First-principles data

Task: estimate the DFT (r2SCAN) result for Rh2Y5Te in #140.
Answer: partial DOS of Y 4d states at EF per eV and Y atom 0.98, partial DOS of Rh 4d states at EF per eV and Rh atom 0.42, partial DOS of Te 5s states at EF per eV and Te atom 0.011 and partial DOS of Te 5p states at EF per eV and Te atom 0.11

Task: estimate the DFT (r2SCAN) result for PdIrRh4 in #123.
Answer: Bader volume averaged over Rh sites 13.7 Å^3, Bader volume averaged over Ir sites 14.8 Å^3 and Bader volume averaged over Pd sites 14.3 Å^3

Task: estimate the DFT (r2SCAN) result for CeCsF5 in #71.
Answer: E_hull 94 meV atom⁻¹, cohesive energy per atom 4.99 eV per atom and mass density 3.20 g/cm^3

Task: estimate the r2SCAN+rVV10 result for AlTe in C2/m.
Answer: Al 3p electron count per atom (filled states) 1.9, Te 5s electron count per atom (filled states) 1.7, VBM-referenced center of mass of the occupied Te 5s partial DOS -11.13 eV, Te 5p electron count per atom (filled states) 4.3 and VBM-referenced center of mass of the occupied Te 5p partial DOS -2.68 eV

Task: estimate the DFT (r2SCAN) result for Cu4Zr3Ge2 in #189.
Answer: CIELAB lightness 77, CIE 1976 a* coordinate -1, yellowness (b*) 0.00 and metric chroma C*ab 1

Task: estimate the r2SCAN+U shifted to the HSE06 gap result for Fe2CdRb3F9 in #5.
Answer: RI (long-wavelength limit) 1.53, ε∞ 2.35, 589 nm refractive index 1.55, optical anisotropy Δn in the long-wavelength limit 0.002, Δn(589 nm) 0.002 and constringence 65

Task: estimate the r2SCAN+rVV10 result for ZnY8Te4Se3 in #166.
Answer: CIELAB lightness 59, CIE 1976 a* coordinate 5, yellowness (b*) 7 and metric chroma C*ab 9

Task: estimate the DFT (r2SCAN) result for KGdP2O7·2H2O in #14.
Answer: magnitude of the Gd quadrupole coupling constant 230 MHz and frequency of the uppermost Gd NQR line 117 MHz